{"compound": "CoNi2Al2", "space_group": "R-3m", "method": "DFT (PBEsol)", "bulk modulus [GPa]": 165}
{"compound": "Mg2HgZnS4", "space_group": "I-42m", "method": "WC", "bulk modulus [GPa]": 64}
{"compound": "Ta3Si2", "space_group": "P4/mbm", "method": "PET-OMAD-S (machine-learned potential)", "bulk modulus [GPa]": 204}
{"compound": "V3Mo", "space_group": "Cmcm", "method": "DFT (PBEsol)", "bulk modulus [GPa]": 218}
{"compound": "Ga2SiSe", "space_group": "I-42d", "method": "PET-OMat-S (machine-learned potential)", "bulk modulus [GPa]": 55}
{"compound": "In3AlP2As2", "space_group": "Fmm2", "method": "DFT (PBEsol)", "bulk modulus [GPa]": 65}
{"compound": "Ba2MgZn3Si4", "space_group": "P-4m2", "method": "DFT (PBEsol)", "bulk modulus [GPa]": 64}
{"compound": "Li8ZnCdN4", "space_group": "P2/m", "method": "PET-OMat-S (machine-learned potential)", "bulk modulus [GPa]": 64}
{"compound": "LiBa2RuO6", "space_group": "Fm-3m", "method": "SevenNet-0 (machine-learned potential)", "bulk modulus [GPa]": 86}
{"compound": "Hf4RuZn3", "space_group": "P4/mmm", "method": "PET-OMAD-S (machine-learned potential)", "bulk modulus [GPa]": 130}
{"compound": "Mg2RuSn", "space_group": "P63/mmc", "method": "MACE-MPA-0 (machine-learned potential)", "bulk modulus [GPa]": 76}
{"compound": "Pt4Cu", "space_group": "R-3m", "method": "DFT (PBEsol)", "bulk modulus [GPa]": 266}
{"compound": "Fe3RuCo2Ni2", "space_group": "Fmm2", "method": "PET-OMat-S (machine-learned potential)", "bulk modulus [GPa]": 109}
{"compound": "ordered AlP0.4Sb0.6", "space_group": "R3m", "method": "DFT (PBEsol)", "bulk modulus [GPa]": 63}
{"compound": "Hf3Ti2TaN6", "space_group": "C2/m", "method": "DFT (PBEsol)", "bulk modulus [GPa]": 294}
{"compound": "ordered Ta0.8Nb0.2Ir", "space_group": "P4/mmm", "method": "DFT (PBEsol)", "bulk modulus [GPa]": 295}